- Pd4In2SnSb (space group Pm): r2SCAN mean distance from the Pd site to its 9 nearest neighbours 2.873 Å